{"formula": "Ca3Ag4Al7", "sg": "C2/m, no. 12", "xc": "r2SCAN meta-GGA", "energy width ΔE of the hyperbolic window [eV]": 0.00, "mean interband ε″ (800–2500 nm)": 49}
{"formula": "LaIn5", "sg": "Immm, no. 71", "xc": "r2SCAN meta-GGA", "energy width ΔE of the hyperbolic window [eV]": 0.00, "mean interband ε″ (800–2500 nm)": 65}
{"formula": "SrIr2Ga3", "sg": "Cmcm, no. 63", "xc": "r2SCAN meta-GGA", "energy width ΔE of the hyperbolic window [eV]": 0.00, "mean interband ε″ (800–2500 nm)": 41}
{"formula": "Y4Mg3Pd", "sg": "P4/mmm", "xc": "r2SCAN meta-GGA", "energy width ΔE of the hyperbolic window [eV]": 0.00, "mean interband ε″ (800–2500 nm)": 30}
{"formula": "Ba2Sr", "sg": "Immm, no. 71", "xc": "r2SCAN meta-GGA", "energy width ΔE of the hyperbolic window [eV]": 0.00, "mean interband ε″ (800–2500 nm)": 23}
{"formula": "BaPd4Ga8", "sg": "I4/mmm", "xc": "r2SCAN meta-GGA", "energy width ΔE of the hyperbolic window [eV]": 0.00, "mean interband ε″ (800–2500 nm)": 46}
{"formula": "ScNi5", "sg": "P6/mmm, no. 191", "xc": "r2SCAN meta-GGA", "energy width ΔE of the hyperbolic window [eV]": 0.00, "mean interband ε″ (800–2500 nm)": 49}
{"formula": "Mg4Pd3Ga", "sg": "P4/mmm, no. 123", "xc": "r2SCAN meta-GGA", "energy width ΔE of the hyperbolic window [eV]": 0.00, "mean interband ε″ (800–2500 nm)": 40}
{"formula": "Cu3RuS4", "sg": "I-42m, no. 121", "xc": "r2SCAN meta-GGA", "energy width ΔE of the hyperbolic window [eV]": 0.00, "mean interband ε″ (800–2500 nm)": 27}
{"formula": "Tb3Zn11", "sg": "Immm", "xc": "r2SCAN meta-GGA", "energy width ΔE of the hyperbolic window [eV]": 0.00, "mean interband ε″ (800–2500 nm)": 40}
{"formula": "Sc2MgAl9", "sg": "P4/mmm", "xc": "r2SCAN meta-GGA", "energy width ΔE of the hyperbolic window [eV]": 0.00, "mean interband ε″ (800–2500 nm)": 38}
{"formula": "Sc6C2O", "sg": "C2/m, no. 12", "xc": "r2SCAN meta-GGA", "energy width ΔE of the hyperbolic window [eV]": 0.00, "mean interband ε″ (800–2500 nm)": 18}
{"formula": "Sc4Pd3Ga", "sg": "R-3m, no. 166", "xc": "r2SCAN meta-GGA", "energy width ΔE of the hyperbolic window [eV]": 0.00, "mean interband ε″ (800–2500 nm)": 31}
{"formula": "La4SiPTe2", "sg": "P2/m", "xc": "r²SCAN+rVV10", "energy width ΔE of the hyperbolic window [eV]": 0.00, "mean interband ε″ (800–2500 nm)": 3.6}
{"formula": "CaMgPd", "sg": "Pnma, no. 62", "xc": "r2SCAN meta-GGA", "energy width ΔE of the hyperbolic window [eV]": 0.00, "mean interband ε″ (800–2500 nm)": 38}
{"formula": "Ba2MgRh", "sg": "R3m", "xc": "r²SCAN+rVV10", "energy width ΔE of the hyperbolic window [eV]": 0.00, "mean interband ε″ (800–2500 nm)": 22}